DFT results

tetragonal In5Bi3 (I4/mcm), 2 GPa by r2SCAN meta-GGA => volume 27.8 Å³/atom
HfSi2 (Fm-3m) by SCAN => density of states within about 0.2 eV of the Fermi level 0.781 states/eV per atom, mean Fermi velocity 4.398 10⁵ m/s, energy relative to the Cmcm structure 853.1 meV/atom
rhombohedral YLuScAlO6 (R3) by MACE-MPA-0 (machine-learned potential) (remark: without LO-TO splitting) => highest zone-center phonon 611 cm-1
rhombohedral LaBiSc2O6 (R32) by GGA-PBE => density 6.579 g/cm³, mean distance to the nearest neighbour 2.153 Å, lattice constant a 5.786 Å, lattice constant c 13.94 Å, mean distance from the Sc site to its 6 nearest neighbours 2.108 Å
Si2CGe (Cm), -1.2% uniaxial strain along [100] by GFN1-xTB (tight binding) => density of states within about 0.4 eV of the Fermi level 0.109 states/eV per atom, energy relative to the unstrained cell 1.211 meV/atom, uniaxial stress, positive in tension -2.072 GPa
monoclinic AgCrF5 (P21/c) by PBE+U => magnetic moment 0.29 μB/atom
orthorhombic NbIr (Pmma), at the lattice parameters of WIr by GGA-PBEsol (remark: doubtful) => mean Fermi velocity 4.429 10⁵ m/s
InGaSe2 (I222) by MACE-MPA-0 (machine-learned potential) => formation energy -0.45 eV/atom
monoclinic HfPtS4 (P2/m), under biaxial strain of -0.75% in the (100) plane by rev-vdW-DF2 => electron effective mass 0.41 m_e
NbWReS6, isolated sheet, -1% in-plane uniaxial strain perpendicular to the shortest lattice vector by GLLB-SC => calculated band gap 1.85 eV
orthorhombic Ni4As3Bi (Pmm2), uniaxial strain ε = -1.5% along [100] by GGA-PBE => volume 15.9 Å³/atom
collapsed tetragonal CaFe2As2 (I4/mmm) by AM05 => volume 15.9 Å³/atom
tetragonal LaBi2Pb (P4/mmm) by r²SCAN+rVV10 => formation energy -0.62 eV/atom
tetragonal TiTaNbCo9 (P4mm) by GGA-PBEsol => volume 11.3 Å³/atom
hexagonal TiP (P63/mmc) by r²SCAN+rVV10 => density of states within about 0.2 eV of the Fermi level 0.384 states/eV per atom
CuAu-ordered GaAs0.5P0.5, under biaxial strain of -1.5% in the (001) plane by GFN1-xTB (tight binding) => energy relative to the unstrained cell 3.403 meV/atom, mean in-plane stress, positive in tension -1.576 GPa
hcp Y (P63/mmc) by r2SCAN meta-GGA => lowest optical phonon at the zone centre (negative if imaginary) 86.54 cm⁻¹
trigonal ordered In0.5Al0.5Sb (P3m1) by r2SCAN meta-GGA => lowest optical phonon at the zone centre (negative if imaginary) 40.38 cm⁻¹
CdCl2-type MnCl2, at the lattice parameters of CdCl2 by LDA+U => magnetic moment 1.67 μB/atom
orthorhombic TaMoCN (Pmm2) by GGA-PBEsol => density of states within about 0.2 eV of the Fermi level 0.112 states/eV per atom
hexagonal ordered InSe0.5S0.5 (P-6m2) by PBE+D3(BJ) => density 5.094 g/cm³, mean distance to the nearest neighbour 2.598 Å, lattice constant a 3.960 Å, lattice constant c 16.35 Å, mean distance from the In site to its 4 nearest neighbours 2.647 Å
monoclinic HfGe2SiO8 (P2) by SevenNet-l3i5 (machine-learned potential) => volume 9.7 Å³/atom
tetragonal HfSiO4 (I-4m2), under biaxial strain of +1.5% in the (001) plane by GGA-PBE => mean electronic relative permittivity 3.782, long-wavelength refractive index (mean over directions) 1.945, birefringence (extraordinary less ordinary index) 0.031 [experiment: unstrained HfSiO4 (phase not stated): electronic permittivity 3.8]
orthorhombic AlSb (Cmcm), uniaxial strain ε = +3% along [010] by GGA-PBEsol (remark: doubtful) => energy relative to the unstrained cell 3.382 meV/atom